DFT results

Crystal	Space group	Case	Method	Remark	Result
PdAuAl$_4$	-	(101) film, about 14 Å thick ({111} on the underlying cubic axes)	HISS	-	calculated E$_g$ 0.00 eV
CdClI	P21/m	sheet, 1 layer	DFT-LDA	-	E$_{vac}$ − E$_{CBM}$ 3.99 eV
ordered Ga$_{0.75}$Al$_{0.25}$As$_{0.75}$Sb$_{0.25}$	No. 160	(11$\bar{2}$0) surface plane, 10.2 Å film	mBEEF	doubtful: it includes the strain energy of another functional's geometry	surface formation energy 0.63 J/m2
hexagonal chromium disilicide	-	beryllium substitutional on silicon, 1 in 18	r2SCAN+rVV10	-	total magnetic moment per cell 1.964 μB; largest single-site spin moment (m$_{max}$) 0.496 μB
YZr$_2$Ga	-	(110) film, about 8 Å thick (on the ordered crystal's own axes), with Ti for the outermost Zr	DFT (PBEsol)	-	average DOS within approximately ±0.2 eV of the Fermi level 1.265 states/eV per atom; spin polarization around the Fermi energy 9.72 %; largest single-site spin moment (m$_{max}$) 0.497 μB
TaW$_2$Mo$_3$	No. 123	tin substitutional on tantalum, 1 in 4	PET-MAD-S 1.6 (machine-learned potential)	-	substitution energy E$_{sub}$ 1.05 eV
YPdGe$_2$	No. 11	zirconium substitutional on yttrium, 1 in 8	DFT (PBEsol)	-	average DOS within approximately ±0.4 eV of the Fermi level 0.350 states/eV per atom
BaGaSnH	P3m1	(11-20) surface, 9.0 Å film	HISS+SOC	-	calculated E$_g$ 0.85 eV